Computed values

At the r2SCAN molecular dynamics level, the recoil ejection of SiCl from the surface of non-crystalline Si3N4 with NH2 and NH, rearranged, then with added HCl at an areal density of 0.9 nm⁻² (kick along the outward normal to the group SiCl as a whole, which has 3 Si-N bonds to the surface and whose Si lies 2.31 Å below the highest atom, 1.16 nm² cell at 0 K, one trajectory after a recoil of 31.97 eV, the departing fragment being the kicked atoms with any ligands that hung on them, less any that have broken away) (remark: a learned potential made the glass) shows a kinetic energy of the leaving fragment in the normal direction, t = 44.96 fs of 13.78 eV and a kinetic energy of the leaving fragment in the normal direction, t = 52.57 fs of 12.88 eV.
At the r2SCAN molecular dynamics level, the recoil ejection of SiF(OH) from the surface of (0001) surface of α-quartz SiO2, originally bare and siloxane-terminated, then dosed with 3.5 HF per nm² (kick along the outward normal to the group SiF(OH) as a whole, which has 2 Si-O bonds to the surface and whose Si lies 2.08 Å below the highest atom, 1.44 nm² cell at 0 K, one trajectory after a recoil of 19.79 eV, the departing fragment being the kicked atoms with any ligands that hung on them, less any that have broken away) shows a kinetic energy of the leaving fragment in the normal direction, t = 184.09 fs of 0.31 eV.
According to r2SCAN molecular dynamics, the recoil ejection of HfCl from the surface of rearranged form of bare monoclinic HfO2(001), then modified (added HCl: 2.8 per nm²) (kick along the outward normal to the group HfCl as a whole, which has 5 Hf-O bonds to the surface and whose Hf lies 2.05 Å below the highest atom, 1.06 nm² cell at 0 K, one trajectory after a recoil of 17.85 eV, the departing fragment being the kicked atoms with any ligands that hung on them, less any that have broken away) has a kinetic energy of the leaving fragment in the normal direction, t = 13.3 fs of 16.31 eV, a kinetic energy of the leaving fragment in the normal direction, t = 26.8 fs of 14.26 eV, a kinetic energy of the leaving fragment in the normal direction, t = 41.8 fs of 12.17 eV, a kinetic energy of the leaving fragment in the normal direction, t = 56.8 fs of 10.04 eV, a kinetic energy of the leaving fragment in the normal direction, t = 74.8 fs of 7.48 eV and a kinetic energy of the leaving fragment in the normal direction, t = 95.8 fs of 4.90 eV.
According to r2SCAN molecular dynamics, the recoil ejection of Cu from the surface of surface obtained by adding 7.9 Cl atoms per nm² to bare Cu(100) (kick along the outward normal to the Cu atom, which has 8 Cu-Cu and 2 Cu-Cl bonds to the surface and lies 1.66 Å below the highest atom, 1.01 nm² cell at 0 K, one trajectory after a recoil of 6.237 eV, the departing fragment being the kicked atoms with any ligands that hung on them, less any that have broken away) has a kinetic energy of the leaving fragment in the normal direction, t = 107.72 fs of 1.61 eV, a kinetic energy of the leaving fragment in the normal direction, t = 136.91 fs of 0.87 eV, a kinetic energy of the leaving fragment in the normal direction, t = 163.32 fs of 1.60 eV and a kinetic energy of the leaving fragment in the normal direction, t = 189.18 fs of 0.76 eV.
At the r2SCAN molecular dynamics level, the recoil ejection of F from the surface of Si0.5Ge0.5(100)-(2×1):H surface (initially one H per dimer atom) with HF added at a coverage of 2.4 nm⁻² (kick along the outward normal to the F atom, which has 1 F-Si bond to the surface and is outermost, 1.22 nm² cell at 0 K, one trajectory after a recoil of 5.374 eV, the departing fragment being the kicked atoms with any ligands that hung on them, less any that have broken away) (remark: may be off, as the trajectory didn't conserve energy well) shows a kinetic energy of the leaving fragment in the normal direction, t = 7.6 fs of 4.06 eV, a kinetic energy of the leaving fragment in the normal direction, t = 16.44 fs of 2.10 eV, a kinetic energy of the leaving fragment in the normal direction, t = 32.94 fs of 0.13 eV and a kinetic energy of the leaving fragment in the normal direction, t = 112.44 fs of 0.24 eV.
According to r2SCAN molecular dynamics, the recoil ejection of Cl from the surface of surface formed when 8.5 Cl atoms per nm² are added to clean Si(100) with p(2×2) dimer buckling (kick along the outward normal to the Cl atom, which has 1 Cl-Si bond to the surface and is outermost, 1.18 nm² cell at 0 K, one trajectory after a recoil of 4.509 eV, the departing fragment being the kicked atoms with any ligands that hung on them, less any that have broken away) (remark: may be off, as the trajectory didn't conserve energy well) has a kinetic energy of the leaving fragment in the normal direction, t = 10.49 fs of 3.80 eV, a kinetic energy of the leaving fragment in the normal direction, t = 23.27 fs of 2.48 eV, a kinetic energy of the leaving fragment in the normal direction, t = 39.39 fs of 1.16 eV, a kinetic energy of the leaving fragment in the normal direction, t = 105.2 fs of 0.32 eV, a kinetic energy of the leaving fragment in the normal direction, t = 176.65 fs of 0.53 eV and a kinetic energy of the leaving fragment in the normal direction, t = 243.97 fs of 0.13 eV.